We ran ωB97M-V/SMD//B3LYP-D4 on the second transition state in the aqueous oxidation of the Si-As bond of SiF3-AsH2 (a cluster model of arsenic-doped silicon) by H2O2 (3 further explicit waters, etchant at 1 mol/L, multistep oxidation; at this point: As-O forms, Si-As breaks, O-O breaks and H transfer) and found that its Wiberg bond index (WBI) for the Si-As bond to the departing group is 0.68, its IAO charge on the central Si atom is 1.79 e and its leaving As atom charge (IAO) is -0.17 e.